Calculated properties

With r2SCAN meta-GGA, we obtain for a Zn atom (bonded to 4 O; 3.92 Å from the defect) at an O vacancy (charge 0; the missing O was bonded to 1 In, 1 Ga and 2 Zn; nearest metals Ga at 1.7 Å, Zn at 1.7 Å, In at 2.6 Å, Zn at 2.8 Å and Ga at 3.7 Å) in amorphous InGaZnO4 (cooled at 3 K/ps) (remark: such values missed their lab check; a learned potential made the glass) a quadrupole coupling C_Q of ⁶⁷Zn of 22.7 MHz and a field-gradient asymmetry η of 0.59.
With r2SCAN meta-GGA, we obtain for a Zn atom (with a share of the trapped electrons; neighbours O at 1.95, 1.98 and 2.10 Å; nearest metal Zn at 2.51 Å; 1.63 Å from the defect) at an O vacancy (charge 0; the missing O was bonded to 2 In and 2 Zn; nearest metals Zn at 1.6 Å, In at 2.0 Å, Zn at 2.2 Å, In at 2.6 Å and Zn at 2.7 Å) in amorphous In-Zn oxide (In:Zn = 1:3) (remark: such values missed their lab check; a learned potential made the glass; it may ionize in a larger cell) a quadrupole coupling C_Q of ⁶⁷Zn of 14.0 MHz and a field-gradient asymmetry η of 0.45.